Calculated properties

Q: What does GGA-PBEsol give for TaAg$_2$In (P2/m)?
A: The volume is 18.0 Å³ per atom.